We ran r2SCAN+rVV10 on BaPdScSe3 (space group P2_1/m) and found that its Vzz(Ba) is -5.40 ×10²¹ V/m², its barium electric field gradient (EFG) asymmetry parameter is 0.33, its Ba quadrupolar coupling constant CQ (absolute value) is 30.8 MHz, its maximum barium nuclear quadrupole resonance (NQR) frequency is 15.7 MHz, its Vzz(Sc) is -1.02 ×10²¹ V/m² and its scandium electric field gradient (EFG) asymmetry parameter is 0.88. When Pt2Zn (space group Pnma) is calculated with r2SCAN, the Pt–Zn nearest-neighbor distance is 2.64 angstrom. We ran r2SCAN on Ta4CN (space group C2/m) and found that its spectral reflectance R(λ) at 450 nm is 48 %, its spectral reflectance R(λ) at 550 nm is 51 %, its spectral reflectance R(λ) at 633 nm is 53 % and its spectral reflectance R(λ) at 650 nm is 53 %. We ran HSE06 on Li3AlN2 (space group Ia-3) and found that its theoretical band gap is 4.15 eV. When it is measured, the band gap is 4.4 eV (cubic). We ran r2SCAN shifted to the HSE06 gap + spin-orbit coupling on ZrNAt (space group Pmmn) and found that its static refractive index n(0) is 2.62, its electronic dielectric constant is 6.87, its refractive index at 589 nm is 2.85, its long-wavelength birefringence is 0.360, its double refraction for 589 nm light is 0.614 and its E_onset (direct absorption, α = 1/μm) is 2.30 eV. We ran r2SCAN on Ca2MgO3 (space group Immm) and found that its conduction-band density-of-states effective mass is 0.74 mₑ, its effective density of states in the conduction band at 300 K is 1.6e+19 per cm³, its CB1–CB2 separation is 1.67 eV, its hole eff. mass is 1.6 mₑ, its mh* (DOS) is 2.2 mₑ and its effective density of states at the valence band edge at 300 K is 7.9e+19 per cm³. We ran r2SCAN on LaMg2Ga6 (space group Immm) and found that its shear modulus is 34.5 GPa, its modulus of elasticity in tension is 87.8 GPa, its Poisson's ratio is 0.27, its volumetric mass density is 5.45 g cm⁻³, its inverse volume compressibility is 64.0 GPa and its universal elastic anisotropy (AU) is 0.43. When IrAsSe (space group Pbca) is calculated with r2SCAN, the Ir 5d electron count per atom (filled states) is 7.9, the mean energy of the filled iridium 5d states measured from the valence band edge is -2.72 eV, the As 4s electron count per atom (filled states) is 1.7, the mean energy of the filled arsenic 4s states measured from the valence band edge is -11.08 eV, the As 4p electron count per atom (filled states) is 3.3 and the mean energy of the filled arsenic 4p states measured from the valence band edge is -3.78 eV. We ran r2SCAN on Hf2CoGe (space group Amm2) and found that its mean Bader effective charge QB of Hf is 1.48 e, its mean Bader effective charge QB of Co is -1.33 e and its mean Bader effective charge QB of Ge is -1.63 e. We ran r2SCAN+U on NaLiUI6 (space group P-31c) and found that its mean Bader effective charge QB of Na is 0.88 e, its mean Bader effective charge QB of Li is 0.91 e, its mean Bader effective charge QB of U is 2.05 e and its mean Bader effective charge QB of I is -0.64 e. When Mg4SnBi (space group C2/m) is calculated with r2SCAN, the Mg–Sn nearest-neighbor distance is 2.91 angstrom and the Mg–Bi nearest-neighbor distance is 3.02 angstrom. When Sr4WN4Cl2 (space group P2_1/m) is calculated with r2SCAN shifted to the HSE06 gap, the static refractive index n(0) is 2.02, the electronic dielectric constant is 4.09, the refractive index at 589 nm is 2.09, the long-wavelength birefringence is 0.040, the double refraction for 589 nm light is 0.046 and the Abbe number is 19. When YAgTe2O8 (space group I-4) is calculated with r2SCAN, the formation enthalpy is -1.48 eV/atom. When ZrTi3Sb2P2 (space group P3m1) is calculated with r2SCAN, the bulk modulus K is 120 GPa. We ran r2SCAN+U+rVV10 on NaIn2TiI6 (space group P1) and found that its E_hull is 65 meV/atom, its volumetric mass density is 4.63 g cm⁻³ and its formation enthalpy with spin-orbit coupling is -0.802 eV/atom. We ran r2SCAN on Ta2Te (space group C2/m) and found that its formation enthalpy is -0.18 eV/atom.